First-principles data

At the r²SCAN+rVV10 level, a gain peak (mostly the rock of CH3 bonded to N) in the infrared difference spectrum (after less before, reacting groups only, field normal to the surface, 20 cm-1 line width) of the step O-H* + Mo(NMe2)4 → O-Mo(NMe2)3* + HNMe2 on α-cristobalite SiO2(101) with 4.9 single silanols per nm² (1.6 nm² cell) (remark: such values missed their lab check in r2SCAN+rVV10; the product may have lower forms) shows a harmonic normal-mode frequency of 1261 cm-1.